{"formula": "Ta2RhTe6", "sg": "C2/m", "xc": "r2SCAN+rVV10", "volume [Å³ per atom]": 26.5}
{"formula": "ScGa", "sg": "Pm-3m, No. 221", "xc": "r²SCAN", "states at the Fermi level [per eV per atom]": 0.39}
{"formula": "Ca2ThNpN4", "sg": "P2/m, No. 10", "xc": "HSE06", "computed band gap [eV]": 1.17}
{"formula": "MnTa3S8", "sg": "P63mc, No. 186", "xc": "r²SCAN", "resistivity times mean free path along worst axis [×10⁻¹⁶ Ω m²]": 223, "spin polarisation of current [%]": -52}
{"formula": "Yb2Au3Sn2", "sg": "R-3m, No. 166", "xc": "r²SCAN", "electrons per atom (filled shells, Yb 5d)": 2.0, "band centre from the Fermi level (filled shells, Yb 5d) [eV]": -3.82, "electrons per atom (filled shells, Yb 4f)": 13.7, "band centre from the Fermi level (filled shells, Yb 4f) [eV]": -0.26, "electrons per atom (filled shells, Au 5d)": 9.6, "band centre from the Fermi level (filled shells, Au 5d) [eV]": -4.91}
{"formula": "YMg3Cu", "sg": "Cmmm, No. 65", "xc": "r²SCAN", "reflectance (450 nm) [%]": 61, "reflectance (550 nm) [%]": 68, "reflectance (633 nm) [%]": 70, "reflectance (650 nm) [%]": 71}
{"formula": "TiCoGa", "sg": "P-62m, No. 189", "xc": "r²SCAN", "mean Bader charge (Ti) [e]": 1.35, "mean Bader charge (Co) [e]": -1.03, "mean Bader charge (Ga) [e]": -0.32}
{"formula": "Mg14SiBi", "sg": "P-6m2, No. 187", "xc": "r²SCAN", "reflectance (450 nm) [%]": 83, "reflectance (550 nm) [%]": 84, "reflectance (633 nm) [%]": 82, "reflectance (650 nm) [%]": 82}
{"formula": "Cu12Ga3Ge", "sg": "P4/mmm, No. 123", "xc": "r²SCAN", "electrons per atom (filled shells, Cu 3d)": 9.7, "band centre from the Fermi level (filled shells, Cu 3d) [eV]": -3.43, "electrons per atom (filled shells, Ga 4s)": 1.3, "band centre from the Fermi level (filled shells, Ga 4s) [eV]": -7.23, "electrons per atom (filled shells, Ga 4p)": 2.8, "band centre from the Fermi level (filled shells, Ga 4p) [eV]": -4.14}
{"formula": "Cu4Au2Al", "sg": "I4/mmm, No. 139", "xc": "r²SCAN", "reflectance (450 nm) [%]": 51, "reflectance (550 nm) [%]": 61, "reflectance (633 nm) [%]": 71, "reflectance (650 nm) [%]": 73}
{"formula": "Sr2PdAlO6", "sg": "I4/m, No. 87", "xc": "r²SCAN", "resistivity times mean free path along worst axis [×10⁻¹⁶ Ω m²]": 28.4, "spin polarisation of current [%]": -100}
{"formula": "4H-Cu", "sg": "P63/mmc", "experiment": "Cu (Fm-3m): plasma energy = 8.76 eV (Drude fit to optical data)", "xc": "r²SCAN", "unscreened plasma energy of free electrons [eV]": 8.90, "plasmonic quality −ε1/ε2 at 633 nm": 0.97, "sunlight absorbed by an opaque piece [%]": 22, "daylight through a 10 nm film [%]": 32, "width of hyperbolic range [eV]": 0.00, "mean interband ε2 from 800 to 2500 nm": 3.8}
{"formula": "Pt7Ga2Sn", "sg": "I4/mmm", "xc": "r²SCAN", "colour CIELAB (L*)": 82, "colour CIELAB (a*)": 0.00, "colour CIELAB (b*)": 1, "colour CIELAB (C*)": 2}
{"formula": "Y2Ni3Al9", "sg": "C2/c", "xc": "r²SCAN", "field gradient Vzz (Y) [×10²¹ V/m²]": -1.13, "field gradient's asymmetry (Y)": 0.63}
{"formula": "NiPtSbO6", "sg": "P42nm, No. 102", "xc": "r2SCAN+U", "nearest neighbours (Pt–O) [Å]": 1.96, "nearest neighbours (Sb–O) [Å]": 1.99, "nearest neighbours (Ni–O) [Å]": 2.00}
{"formula": "Zr3NbPd2", "sg": "P4/mmm, No. 123", "xc": "r²SCAN", "states at the Fermi level [per eV per atom]": 0.90}